Q: What does DFT (PBEsol) give for tetragonal AlBN₂ (#115) (remark: without LO-TO splitting)?
A: The highest zone-center phonon is 938 cm⁻¹.